compound	space group	functional	ρλ product along the least favorable axis [×10⁻¹⁶ Ω m²]
SrAu2Sn2	P4/nmm	r2SCAN meta-GGA	24.7
Sr3Sc2HfAs6	C2/m	r2SCAN+rVV10	40.4